DFT results

GaMnCuS3 (space group I-42d)
functional: r²SCAN
highest magnetic moment on any atom: 4.09 μ_B
volume magnetization μ0M: 0.00 T
energy of the lowest non-ferromagnetic order relative to the ferromagnetic state: -122 meV per magnetic atom

Sc4Ru7Ge6 (space group Im-3m)
functional: r²SCAN
electrical resistivity of a square nanowire 8 nm wide at 300 K (r2SCAN, with any SOC correction): 123.7 μΩ·cm
electron transport relaxation time τtr at 300 K (Drude model, r2SCAN, incl. any SOC correction): 10.5 fs
phonon-limited resistivity at 77 K from the Ziman formula (r2SCAN, including any spin-orbit correction): 14.41 μΩ·cm
plasma frequency (r2SCAN, with any SOC correction): 2.22 eV
phonon-limited temperature coefficient of resistivity α (300 K): 0.363 % per K
resistivity along the most resistive direction divided by that along the least resistive (r²SCAN, any spin-orbit correction included): 1.00

magnesium orthogermanate (space group P-3m1)
functional: HSE
computed electronic band gap: 5.43 eV
lab value: Mg2GeO4 (spinel, Fd-3m): optical gap = 5.1 eV (film, spectroscopic ellipsometry)

SrFeIrO6 (space group P312)
functional: Meep, on r2SCAN with the gap of HSE06
wire-grid polarizer extinction ratio at 248 nm: 12.2 dB
TM transmittance of the wire-grid polarizer at 248 nm: 49 %